DFT results

With DFT (r2SCAN), we obtain for GeO2 (space group #122) a Pugh's ratio B/G of 1.48, a longitudinal elastic wave velocity (vl) of 3.85 km s⁻¹, a speed of sound (transverse waves) of 2.30 km s⁻¹, an average speed of sound of 2.54 km s⁻¹, a Debye temperature of 300 K and a minimum phonon thermal conductivity of 0.74 W m-1 K-1. Experiment gives GeO2 (amorphous) a Debye temperature of 309 K (low-temperature limit). Experiment gives GeO2 (rutile, P42/mnm) a longitudinal speed of sound of 8.56 km/s (293 K, Hill average of single-crystal elastic constants, ultrasonic pulse) and a transverse speed of sound of 4.902 km/s (293 K, Hill average of single-crystal elastic constants, ultrasonic pulse). Calculations on alpha-PbSnF4 with r²SCAN+rVV10 yield a Pugh's ratio B/G of 2.80, a longitudinal elastic wave velocity (vl) of 2.80 km s⁻¹, a speed of sound (transverse waves) of 1.38 km s⁻¹, an average speed of sound of 1.54 km s⁻¹, a Debye temperature of 184 K and a minimum phonon thermal conductivity of 0.49 W m-1 K-1. With DFT (r2SCAN), we obtain for ReO3-type CaZrF6 a Pugh's ratio B/G of 2.52, a longitudinal elastic wave velocity (vl) of 5.97 km s⁻¹, a speed of sound (transverse waves) of 3.04 km s⁻¹, an average speed of sound of 3.41 km s⁻¹, a Debye temperature of 377 K and a minimum phonon thermal conductivity of 0.93 W m-1 K-1. With r²SCAN+rVV10, we obtain for PtAu2In2Bi2 (space group #12) (remark: metallic, and in good metals electrons carry most of the heat) a Pugh's ratio B/G of 3.58, a longitudinal elastic wave velocity (vl) of 3.15 km s⁻¹, a speed of sound (transverse waves) of 1.42 km s⁻¹, an average speed of sound of 1.60 km s⁻¹, a Debye temperature of 165 K and a minimum phonon thermal conductivity of 0.40 W m-1 K-1. With DFT (r2SCAN), we obtain for La2CuIn (space group P4/mmm) (remark: metallic, and in good metals electrons carry most of the heat) a Pugh's ratio B/G of 2.60, a longitudinal elastic wave velocity (vl) of 3.37 km s⁻¹, a speed of sound (transverse waves) of 1.70 km s⁻¹, an average speed of sound of 1.90 km s⁻¹, a Debye temperature of 188 K and a minimum phonon thermal conductivity of 0.41 W m-1 K-1. With r²SCAN+rVV10, we obtain for C6H10INO2 (space group #2) a Pugh's ratio B/G of 1.93, a longitudinal elastic wave velocity (vl) of 3.08 km s⁻¹, a speed of sound (transverse waves) of 1.71 km s⁻¹, an average speed of sound of 1.90 km s⁻¹, a Debye temperature of 264 K and a minimum phonon thermal conductivity of 0.79 W m-1 K-1. With r²SCAN+rVV10, we obtain for C30H34Co2N4O8 (space group #2) a Pugh's ratio B/G of 2.49, a longitudinal elastic wave velocity (vl) of 4.10 km s⁻¹, a speed of sound (transverse waves) of 2.10 km s⁻¹, an average speed of sound of 2.35 km s⁻¹, a Debye temperature of 338 K and a minimum phonon thermal conductivity of 1.1 W m-1 K-1. With DFT (r2SCAN), we obtain for La2(CN2)3 (space group #12) a Pugh's ratio B/G of 3.01, a longitudinal elastic wave velocity (vl) of 5.67 km s⁻¹, a speed of sound (transverse waves) of 2.72 km s⁻¹, an average speed of sound of 3.06 km s⁻¹, a Debye temperature of 369 K and a minimum phonon thermal conductivity of 1.0 W m-1 K-1. Calculations on Co10Ge3O16 (space group #166) with r²SCAN+U yield a Pugh's ratio B/G of 2.32, a longitudinal elastic wave velocity (vl) of 6.95 km s⁻¹, a speed of sound (transverse waves) of 3.64 km s⁻¹, an average speed of sound of 4.07 km s⁻¹, a Debye temperature of 558 K and a minimum phonon thermal conductivity of 1.7 W m-1 K-1. With DFT (r2SCAN), we obtain for TbOs2 (space group P63/mmc) (remark: metallic, and in good metals electrons carry most of the heat) a Pugh's ratio B/G of 4.70, a longitudinal elastic wave velocity (vl) of 4.17 km s⁻¹, a speed of sound (transverse waves) of 1.70 km s⁻¹, an average speed of sound of 1.92 km s⁻¹, a Debye temperature of 219 K and a minimum phonon thermal conductivity of 0.61 W m-1 K-1. Calculations on hexagonal-diamond Ge with DFT (r2SCAN) yield a Pugh's ratio B/G of 1.29, a longitudinal elastic wave velocity (vl) of 5.23 km s⁻¹, a speed of sound (transverse waves) of 3.23 km s⁻¹, an average speed of sound of 3.57 km s⁻¹, a Debye temperature of 374 K and a minimum phonon thermal conductivity of 0.81 W m-1 K-1. As measured, Ge (Fd-3m) has a longitudinal speed of sound of 5400 m/s (low frequency), a transverse speed of sound of 3.1 km/s (293 K) and a Debye temperature of 373 K (calorimetric). Calculations on SrMgPdCu (space group #160) with DFT (r2SCAN) (remark: metallic, and in good metals electrons carry most of the heat) yield a Pugh's ratio B/G of 1.98, a longitudinal elastic wave velocity (vl) of 3.91 km s⁻¹, a speed of sound (transverse waves) of 2.15 km s⁻¹, an average speed of sound of 2.39 km s⁻¹, a Debye temperature of 250 K and a minimum phonon thermal conductivity of 0.56 W m-1 K-1. Calculations on Ti8ZnBi2 (space group #12) with DFT (r2SCAN) (remark: metallic, and in good metals electrons carry most of the heat) yield a Pugh's ratio B/G of 2.08, a longitudinal elastic wave velocity (vl) of 4.77 km s⁻¹, a speed of sound (transverse waves) of 2.58 km s⁻¹, an average speed of sound of 2.88 km s⁻¹, a Debye temperature of 324 K and a minimum phonon thermal conductivity of 0.79 W m-1 K-1. Calculations on C7H9BrClNO4 (space group #2) with r²SCAN+rVV10 yield a Pugh's ratio B/G of 2.41, a longitudinal elastic wave velocity (vl) of 3.24 km s⁻¹, a speed of sound (transverse waves) of 1.67 km s⁻¹, an average speed of sound of 1.87 km s⁻¹, a Debye temperature of 254 K and a minimum phonon thermal conductivity of 0.76 W m-1 K-1. Calculations on rhombohedral NiSe with DFT (r2SCAN) (remark: metallic, and in good metals electrons carry most of the heat) yield a Pugh's ratio B/G of 1.44, a longitudinal elastic wave velocity (vl) of 4.47 km s⁻¹, a speed of sound (transverse waves) of 2.69 km s⁻¹, an average speed of sound of 2.97 km s⁻¹, a Debye temperature of 351 K and a minimum phonon thermal conductivity of 0.86 W m-1 K-1. With DFT (r2SCAN), we obtain for Y4AgZn3 (space group #166) (remark: metallic, and in good metals electrons carry most of the heat) a Pugh's ratio B/G of 1.95, a longitudinal elastic wave velocity (vl) of 4.35 km s⁻¹, a speed of sound (transverse waves) of 2.40 km s⁻¹, an average speed of sound of 2.67 km s⁻¹, a Debye temperature of 280 K and a minimum phonon thermal conductivity of 0.63 W m-1 K-1. Calculations on HfTiAs (space group I4/mmm) with DFT (r2SCAN) (remark: metallic, and in good metals electrons carry most of the heat) yield a Pugh's ratio B/G of 1.96, a longitudinal elastic wave velocity (vl) of 5.13 km s⁻¹, a speed of sound (transverse waves) of 2.83 km s⁻¹, an average speed of sound of 3.15 km s⁻¹, a Debye temperature of 363 K and a minimum phonon thermal conductivity of 0.90 W m-1 K-1. With r²SCAN+rVV10, we obtain for VSb3Se8 (space group R-3m) (remark: metallic, and in good metals electrons carry most of the heat) a Pugh's ratio B/G of 1.65, a longitudinal elastic wave velocity (vl) of 3.32 km s⁻¹, a speed of sound (transverse waves) of 1.92 km s⁻¹, an average speed of sound of 2.14 km s⁻¹, a Debye temperature of 215 K and a minimum phonon thermal conductivity of 0.46 W m-1 K-1. Calculations on CaY5Rh6 (space group #71) with DFT (r2SCAN) (remark: metallic, and in good metals electrons carry most of the heat) yield a Pugh's ratio B/G of 2.78, a longitudinal elastic wave velocity (vl) of 4.59 km s⁻¹, a speed of sound (transverse waves) of 2.26 km s⁻¹, an average speed of sound of 2.54 km s⁻¹, a Debye temperature of 279 K and a minimum phonon thermal conductivity of 0.69 W m-1 K-1. Calculations on YSc2Mg6 (space group #191) with DFT (r2SCAN) (remark: metallic, and in good metals electrons carry most of the heat) yield a Pugh's ratio B/G of 1.55, a longitudinal elastic wave velocity (vl) of 5.79 km s⁻¹, a speed of sound (transverse waves) of 3.41 km s⁻¹, an average speed of sound of 3.78 km s⁻¹, a Debye temperature of 388 K and a minimum phonon thermal conductivity of 0.84 W m-1 K-1. Calculations on Ba8Rh3Se (space group #166) with r²SCAN+rVV10 (remark: metallic, and in good metals electrons carry most of the heat) yield a Pugh's ratio B/G of 1.95, a longitudinal elastic wave velocity (vl) of 2.16 km s⁻¹, a speed of sound (transverse waves) of 1.19 km s⁻¹, an average speed of sound of 1.33 km s⁻¹, a Debye temperature of 113 K and a minimum phonon thermal conductivity of 0.20 W m-1 K-1. With r²SCAN+rVV10, we obtain for Ba2YGeS5 (space group #36) (remark: metallic, and in good metals electrons carry most of the heat) a Pugh's ratio B/G of 1.81, a longitudinal elastic wave velocity (vl) of 4.35 km s⁻¹, a speed of sound (transverse waves) of 2.45 km s⁻¹, an average speed of sound of 2.73 km s⁻¹, a Debye temperature of 273 K and a minimum phonon thermal conductivity of 0.58 W m-1 K-1. With DFT (r2SCAN), we obtain for Ca3W3N5 (space group #2) (remark: metallic, and in good metals electrons carry most of the heat) a Pugh's ratio B/G of 2.26, a longitudinal elastic wave velocity (vl) of 4.95 km s⁻¹, a speed of sound (transverse waves) of 2.61 km s⁻¹, an average speed of sound of 2.92 km s⁻¹, a Debye temperature of 353 K and a minimum phonon thermal conductivity of 0.93 W m-1 K-1. Calculations on HoCu4Cd (space group #216) with DFT (r2SCAN) (remark: metallic, and in good metals electrons carry most of the heat) yield a Pugh's ratio B/G of 2.12, a longitudinal elastic wave velocity (vl) of 4.42 km s⁻¹, a speed of sound (transverse waves) of 2.38 km s⁻¹, an average speed of sound of 2.65 km s⁻¹, a Debye temperature of 320 K and a minimum phonon thermal conductivity of 0.84 W m-1 K-1. With DFT (r2SCAN), we obtain for Dy3Si2O6Cl5 (space group C2/m) a Pugh's ratio B/G of 1.99, a longitudinal elastic wave velocity (vl) of 4.82 km s⁻¹, a speed of sound (transverse waves) of 2.64 km s⁻¹, an average speed of sound of 2.94 km s⁻¹, a Debye temperature of 327 K and a minimum phonon thermal conductivity of 0.78 W m-1 K-1. Calculations on Hf3Pd2Al4 (space group #12) with DFT (r2SCAN) (remark: metallic, and in good metals electrons carry most of the heat) yield a Pugh's ratio B/G of 1.94, a longitudinal elastic wave velocity (vl) of 5.07 km s⁻¹, a speed of sound (transverse waves) of 2.80 km s⁻¹, an average speed of sound of 3.12 km s⁻¹, a Debye temperature of 359 K and a minimum phonon thermal conductivity of 0.89 W m-1 K-1. With DFT (r2SCAN), we obtain for LaMg9Ag3 (space group #12) (remark: metallic, and in good metals electrons carry most of the heat) a Pugh's ratio B/G of 1.97, a longitudinal elastic wave velocity (vl) of 4.63 km s⁻¹, a speed of sound (transverse waves) of 2.54 km s⁻¹, an average speed of sound of 2.84 km s⁻¹, a Debye temperature of 302 K and a minimum phonon thermal conductivity of 0.69 W m-1 K-1. Calculations on Ti(AsO4)F (space group #15) with DFT (r2SCAN) yield a Pugh's ratio B/G of 1.33, a longitudinal elastic wave velocity (vl) of 5.85 km s⁻¹, a speed of sound (transverse waves) of 3.58 km s⁻¹, an average speed of sound of 3.96 km s⁻¹, a Debye temperature of 503 K and a minimum phonon thermal conductivity of 1.3 W m-1 K-1. Calculations on Rb2CoO3 (space group Cmce) with r²SCAN+U yield a Pugh's ratio B/G of 2.10, a longitudinal elastic wave velocity (vl) of 3.85 km s⁻¹, a speed of sound (transverse waves) of 2.08 km s⁻¹, an average speed of sound of 2.32 km s⁻¹, a Debye temperature of 259 K and a minimum phonon thermal conductivity of 0.63 W m-1 K-1. With r²SCAN+rVV10, we obtain for BaPtBi (space group #187) (remark: metallic, and in good metals electrons carry most of the heat) a Pugh's ratio B/G of 2.82, a longitudinal elastic wave velocity (vl) of 2.94 km s⁻¹, a speed of sound (transverse waves) of 1.44 km s⁻¹, an average speed of sound of 1.62 km s⁻¹, a Debye temperature of 154 K and a minimum phonon thermal conductivity of 0.33 W m-1 K-1. With DFT (r2SCAN), we obtain for ZrNbIr6 (space group #123) (remark: metallic, and in good metals electrons carry most of the heat) a Pugh's ratio B/G of 1.60, a longitudinal elastic wave velocity (vl) of 5.59 km s⁻¹, a speed of sound (transverse waves) of 3.26 km s⁻¹, an average speed of sound of 3.62 km s⁻¹, a Debye temperature of 436 K and a minimum phonon thermal conductivity of 1.1 W m-1 K-1. Calculations on Y2Si4CN6 (space group #14) with DFT (r2SCAN) yield a Pugh's ratio B/G of 1.64, a longitudinal elastic wave velocity (vl) of 8.77 km s⁻¹, a speed of sound (transverse waves) of 5.09 km s⁻¹, an average speed of sound of 5.65 km s⁻¹, a Debye temperature of 741 K and a minimum phonon thermal conductivity of 2.0 W m-1 K-1.